Simulation summary

PtHf₂N₂Se₂ (C2/m, monoclinic), temperature: 300
functional: Boltzmann equation in PET-MAD, on a structure that the potential relaxed and DFT didn't
share of the lattice thermal conductivity that is tunnelling between modes at 300 K by the Boltzmann equation in a learned potential: 1 %
share of the heat-carrying phonons' scattering that is by four-phonon collisions at 300 K by the Boltzmann equation in a learned potential: 6 %
free path beyond which half of the heat is carried at 300 K by the Boltzmann equation in a learned potential: 52.1 nm

Rb2BaCdSb2 (Pmc21), temperature: 300
functional: Boltzmann equation in PET-MAD, on a structure that the potential relaxed and DFT didn't
share of the lattice thermal conductivity that is tunnelling between modes at 300 K by the Boltzmann equation in a learned potential: 32 %
share of the heat-carrying phonons' scattering that is by four-phonon collisions at 300 K by the Boltzmann equation in a learned potential: 12 %
free path beyond which half of the heat is carried at 300 K by the Boltzmann equation in a learned potential: 6.6 nm

CaPdHf2O6 (Cmmm), temperature: 300
functional: Boltzmann equation in PET-MAD, on a structure that the potential relaxed and DFT didn't
share of the lattice thermal conductivity that is tunnelling between modes at 300 K by the Boltzmann equation in a learned potential: 5 %
share of the heat-carrying phonons' scattering that is by four-phonon collisions at 300 K by the Boltzmann equation in a learned potential: 11 %
free path beyond which half of the heat is carried at 300 K by the Boltzmann equation in a learned potential: 37.3 nm

Tl3LaCu2S4 (C2/m), temperature: 300
functional: Boltzmann equation in PET-MAD, on a structure that the potential relaxed and DFT didn't
share of the lattice thermal conductivity that is tunnelling between modes at 300 K by the Boltzmann equation in a learned potential: 32 %
share of the heat-carrying phonons' scattering that is by four-phonon collisions at 300 K by the Boltzmann equation in a learned potential: 22 %
free path beyond which half of the heat is carried at 300 K by the Boltzmann equation in a learned potential: 2.2 nm

VO(PO₄) (P4/nmm, tetragonal), temperature: 300
functional: Boltzmann equation in PET-MAD, on a structure that the potential relaxed and DFT didn't
share of the lattice thermal conductivity that is tunnelling between modes at 300 K by the Boltzmann equation in a learned potential: 9 %
share of the heat-carrying phonons' scattering that is by four-phonon collisions at 300 K by the Boltzmann equation in a learned potential: 15 %
free path beyond which half of the heat is carried at 300 K by the Boltzmann equation in a learned potential: 5.8 nm

KSbS₂ (C2/c, monoclinic), temperature: 300
functional: Boltzmann equation in PET-MAD, on a structure that the potential relaxed and DFT didn't
share of the lattice thermal conductivity that is tunnelling between modes at 300 K by the Boltzmann equation in a learned potential: 14 %
share of the heat-carrying phonons' scattering that is by four-phonon collisions at 300 K by the Boltzmann equation in a learned potential: 11 %
free path beyond which half of the heat is carried at 300 K by the Boltzmann equation in a learned potential: 9.8 nm

LiCdGaF₆ (P3̄1c, trigonal), temperature: 300
functional: Boltzmann equation in PET-MAD, on a structure that the potential relaxed and DFT didn't
share of the lattice thermal conductivity that is tunnelling between modes at 300 K by the Boltzmann equation in a learned potential: 27 %
share of the heat-carrying phonons' scattering that is by four-phonon collisions at 300 K by the Boltzmann equation in a learned potential: 9 %
free path beyond which half of the heat is carried at 300 K by the Boltzmann equation in a learned potential: 4.7 nm

PdPtS₂ (Pmmm, orthorhombic), temperature: 300
functional: Boltzmann equation in PET-MAD, on a structure that the potential relaxed and DFT didn't
share of the lattice thermal conductivity that is tunnelling between modes at 300 K by the Boltzmann equation in a learned potential: 0.0 %
share of the heat-carrying phonons' scattering that is by four-phonon collisions at 300 K by the Boltzmann equation in a learned potential: 8 %
free path beyond which half of the heat is carried at 300 K by the Boltzmann equation in a learned potential: 132.8 nm

KSrBiO₃ (P6₃, hexagonal), temperature: 300
functional: Boltzmann equation in PET-MAD, on a structure that the potential relaxed and DFT didn't
share of the lattice thermal conductivity that is tunnelling between modes at 300 K by the Boltzmann equation in a learned potential: 18 %
share of the heat-carrying phonons' scattering that is by four-phonon collisions at 300 K by the Boltzmann equation in a learned potential: 11 %
free path beyond which half of the heat is carried at 300 K by the Boltzmann equation in a learned potential: 11.9 nm

Na₂GeTeO₆ (R3, rhombohedral), temperature: 300
functional: Boltzmann equation in PET-MAD, on a structure that the potential relaxed and DFT didn't
share of the lattice thermal conductivity that is tunnelling between modes at 300 K by the Boltzmann equation in a learned potential: 3 %
share of the heat-carrying phonons' scattering that is by four-phonon collisions at 300 K by the Boltzmann equation in a learned potential: 5 %
free path beyond which half of the heat is carried at 300 K by the Boltzmann equation in a learned potential: 28.8 nm

ZnThN₂ (P6₃/mmc, hexagonal), temperature: 300
functional: Boltzmann equation in PET-MAD, on a structure that the potential relaxed and DFT didn't
share of the lattice thermal conductivity that is tunnelling between modes at 300 K by the Boltzmann equation in a learned potential: 1 %
share of the heat-carrying phonons' scattering that is by four-phonon collisions at 300 K by the Boltzmann equation in a learned potential: 6 %
free path beyond which half of the heat is carried at 300 K by the Boltzmann equation in a learned potential: 80.4 nm

YTaO₄ (P2/c, monoclinic), temperature: 300
functional: Boltzmann equation in PET-MAD, on a structure that the potential relaxed and DFT didn't
share of the lattice thermal conductivity that is tunnelling between modes at 300 K by the Boltzmann equation in a learned potential: 5 %
share of the heat-carrying phonons' scattering that is by four-phonon collisions at 300 K by the Boltzmann equation in a learned potential: 3 %
free path beyond which half of the heat is carried at 300 K by the Boltzmann equation in a learned potential: 25.5 nm